Simulation summary

formula & space group & functional & result \\
\hline
cubic ordered NaZn$_{0.5}$Hg$_{0.5}$H$_3$ & Fm-3m, No. 225 & GGA-PBEsol & mass per unit volume 4.826 g/cm³; average nearest-neighbor distance 1.993 angstrom; unit cell dimension a 7.593 angstrom; average nearest-neighbor distance around Zn (CN = 6) 1.794 angstrom; average nearest-neighbor distance around Hg (CN = 6) 2.003 angstrom \\
cubic Sc$_2$CuAg & Fm-3m, No. 225 & GGA-PBE & mass per unit volume 5.766 g/cm³; average nearest-neighbor distance 2.902 angstrom; unit cell dimension a 6.702 angstrom; average nearest-neighbor distance around Ag (CN = 8) 2.902 angstrom; average nearest-neighbor distance around Cu (CN = 8) 2.902 angstrom \\
orthorhombic ordered K$_{0.5}$Na$_{0.5}$Bi$_4$O$_6$I & Immm, No. 71 & GGA-PBEsol & mass per unit volume 6.023 g/cm³; average nearest-neighbor distance 2.350 angstrom; unit cell dimension a 6.020 angstrom; b 10.43 angstrom; unit-cell parameter c 19.14 angstrom; average nearest-neighbor distance around K (CN = 12) 3.441 angstrom \\
La2AlGaO6 & R-3 & GGA-PBEsol & mass per unit volume 6.950 g/cm³; average nearest-neighbor distance 2.014 angstrom; unit cell dimension a 5.439 angstrom; unit-cell parameter c 13.16 angstrom; average nearest-neighbor distance around Ga (CN = 6) 1.973 angstrom; average nearest-neighbor distance around Al (CN = 6) 1.902 angstrom \\